Computed values

| formula | space group | system | functional | n-type PF_max [μW/(cm K²)] |
|---|---|---|---|---|
| Sc4C3 | I-43d | carriers: electrons | a model fitted to full electron-phonon transport (PBEsol, on bands fitted to HSE06's) | 26 |
| AlTe | R3m | carriers: electrons | a model fitted to full electron-phonon transport (PBEsol, on bands fitted to HSE06's, with spin-orbit coupling) | 22 |
| InSbSe3 | Pnma | - | a model fitted to full electron-phonon transport (PBEsol, on bands fitted to HSE06's, with spin-orbit coupling) | 9 |